Computed values

chd adsorbed on Ru(0001) precovered with 1.9 (EtCp) per nm², 1.59 nm² cell, chd: 1,3-cyclohexadiene | rev-vdW-DF2 | net charge of the adsorbed species by Bader analysis: -0.45 e | adsorption-induced work function change: -0.25 eV | highest harmonic vibrational frequency of the adsorbate: 3035 cm⁻¹